Simulation summary

DFT-r2SCAN gives C₂O₂W₃ (space group R3̄m) an E_f of -0.98 eV/atom. DFT-r2SCAN gives Hf₄N₃Tl₂ (space group R3̄m) an atomic volume of 15.7 Å^3/atom. r2SCAN+rVV10 gives the (310) facet of CuI₃Li₂ (space group Cmc2₁) an ionization potential of 5.35 eV. DFT-r2SCAN predicts that C₄In₃Nb₆ (space group P6₃/mmc) has an atomic volume of 15.0 Å^3/atom. DFT-r2SCAN gives Au₁₁Cu₂K₃ (space group P2₁/m) an E_f of -0.20 eV/atom. derived from HSE06, and from the study of a defect (r2SCAN, against HSE06's band edges) gives interstitial H in Ca2Ta2O7 (space group P21) a ΔEf(H⁺) for EF at the donor level of hydrogen of 1.68 eV. Measurements on CuI (F-43m) find a density of 5.63 g/cm³ (298 K). Measurements on CuI (cubic (Td)) find a band gap of 3.12 eV (single crystal, direct). Measurements on CuI (zincblende, F-43m) find a band gap of 3.1 eV. DFT-HSE06 predicts that wurtzite CuI (space group P63mc) has a theoretical smallest valence-to-conduction band separation at the same k-point of 2.64 eV, a theoretical Eg^SOC of 2.41 eV, a D_calc of 5.58 g/cm^3 and an energy relative to competing phases of -72 meV atom⁻¹. DFT-r2SCAN gives Ba2(AsO4)Cl (space group Pbcm) a net magnetic moment μ of 0.00 μ_B/atom. DFT-r2SCAN gives S₄Sc₂Sn (space group Pnma) an atomic volume of 21.6 Å^3/atom. DFT-r2SCAN gives BNi₆Pt₁₀ (space group I4/mmm) a maximum local magnetic moment of 1.08 μ_B, a saturation magnetisation μ_0M_s of 0.44 T, an absolute DOS spin polarization at EF of 62 % and a FM stabilisation energy against the most favourable competing order of 14 meV per magnetic atom. DFT-r2SCAN predicts that WNi6Sb (space group P21/m) has an E_f of -0.06 eV/atom. r2SCAN+U+rVV10 gives K2WMo2O10 (space group P212121) a modulus of rigidity of 28 GPa and a Young modulus of 67 GPa.